r2SCAN+rVV10 gives the band of the Si-O stretch of OH bonded to Si (mixed with the bend of OH bonded to Si; motion of the slab's own bonds; the lower in wavenumber of 2 such; 2 modes per cell) at the reacting site before the step O-MoOCl3* + H2O → O-MoOCl2(OH)* + HCl (earlier: MoOCl4 binds at O-H and loses Cl as HCl) on low-cristobalite SiO₂(101) (single-silanol coverage: 4.9 nm⁻²) (1.6 nm² cell) (remark: such values missed their lab check in r2SCAN+rVV10; less sure, as it couples to atoms that were held) an intensity-weighted band centre (harmonic) of 888 cm-1.